{"formula": "ordered SnMnS₁.₅Te₀.₅", "sg": "Pm", "xc": "r2SCAN", "orientationally averaged effective hole mass (harmonic average) [m_e]": 0.540, "largest single-site spin moment (m_max) [μ_B]": 4.225}